| compound | space group | case | theory | remark | result |
|---|---|---|---|---|---|
| MgHfSb | P4/nmm | (001)-oriented surface, film thickness 14.7 Å | PBEsol+SOC | - | electronic DOS in a window of about ±0.2 eV centered on the Fermi energy 0.330 states/eV per atom |
| ZrTa2Ir9 | P4/mmm | - | DFT (PBEsol) | - | electronic DOS in a window of about ±0.4 eV centered on the Fermi energy 0.484 states/eV per atom |
| cubic BaMoO₃ | - | scandium substitutional on molybdenum, site fraction 1/8 | DFT (PBEsol) | - | electronic DOS in a window of about ±0.4 eV centered on the Fermi energy 0.324 states/eV per atom |
| CaRhBi | Pnma | (100)-oriented surface, film thickness 7.3 Å | hybrid DFT (HSE06) | doubtful: this k-mesh is coarse for a metal | workfunction 3.90 eV |
| Tl₂Cu₂HfSe₄ | C2/m | neutral missing copper atom, 27-atom simulation cell, with respect to the elemental phases | SevenNet-0 (machine-learned potential) | - | formation energy 0.24 eV |
| trivanadium tetrasulfide | P6₃/m | - | LAK | - | electronic DOS in a window of about ±0.4 eV centered on the Fermi energy 0.479 states/eV per atom |
| Y₂RhSn | P2₁/m | (010)-oriented surface, film thickness 5.8 Å | hybrid DFT (HSE06) | - | calculated bandgap 0.00 eV |
| LaZn₃In | C2/m | cadmium substitutional on zinc (4-fold site), site fraction 1/18 | PET-OMAD-S (machine-learned potential) | - | ΔE_sub 0.03 eV |
| ScPdGa | Pnma | (001)-oriented surface, film thickness 3.7 Å | hybrid DFT (HSE06) | - | electronic DOS in a window of about ±0.2 eV centered on the Fermi energy 0.771 states/eV per atom |
| BiSbSe₃ | Pmn2₁ | freestanding sheet, 2 layers thick | rVV10 | - | ionization potential 5.36 eV |
| LaPt₄CuGa₂ | R3̄m | zinc substitutional on gallium, site fraction 1/8 | optB88-vdW | - | electronic DOS in a window of about ±0.4 eV centered on the Fermi energy 0.418 states/eV per atom |
| InAl₃PAs₃ | P3m1 | neutral missing arsenic atom (site 4 of 6), 48-atom simulation cell, with respect to the elemental phases | MACE-MPA-0 (machine-learned potential) | - | formation energy 3.70 eV |
| Rb₄CuSi₂O₇ | P1̄ | neutral interstitial rubidium, 28-atom simulation cell, with respect to the elemental phases | DFT (PBEsol) | - | formation energy -0.07 eV |
| BaCaGe | Pnma | sodium substitutional on calcium, site fraction 1/8 | hybrid DFT (HSE06) | doubtful: it includes the strain energy of another functional's geometry | ΔE_sub 1.27 eV |
| GaB₅P₆ | P3m1 | - | DFT (PBEsol) | - | bulk elastic modulus 142 GPa |
| NaCoNi₂O₆ | C2/m | (010)-oriented surface, film thickness 12.5 Å | LDA+U | - | maximum local spin moment 0.907 μB |
| Sn₃Ge₂Si₇ | P3m1 | aluminum substitutional on silicon (site 7 of 7), site fraction 1/21 | DFT (r2SCAN) | - | lattice parameter a 4.067 Å; cell length c 20.18 Å; doped-site bond distance d_avg, averaged over the 4 nearest neighbours 2.540 Å; ΔV/V (per-atom volumes) 0.477 % |
| MgZr₃ | Pmmn | (001)-oriented surface, film thickness 11.0 Å | DFT (PBEsol) | - | electronic DOS in a window of about ±0.2 eV centered on the Fermi energy 1.003 states/eV per atom |
| Al4Zr2C5 | R-3m | Ru substituting for Zr, 1 in 8 | DFT (r2SCAN) | - | ΔE_sub 4.18 eV |
| molybdenum(III) oxide | R3̄c | - | hybrid DFT (HSE06) | - | calculated bandgap 0.00 eV |
| Sc₆Se₅S | C2/m | (010)-oriented surface, film thickness 11.4 Å | hybrid DFT (HSE06) | doubtful: it includes the strain energy of another functional's geometry | surface energy σ 0.78 J m⁻² |
| Hf₄Ru₇Ge₆ | Im3̄m | yttrium substitutional on hafnium, site fraction 1/8 | PET-OMat-S (machine-learned potential) | - | ΔE_sub -0.13 eV |
| MgZnS2 | Pmc21 | (010) surface, 13.5 Å film | DFT (r2SCAN) | - | surface energy σ 0.63 J m⁻² |
| MoAlB₄ | Immm | carbon substitutional on boron, site fraction 1/16 | r2SCAN+SOC | doubtful: it includes the strain energy of another functional's geometry | ΔE_sub 1.62 eV |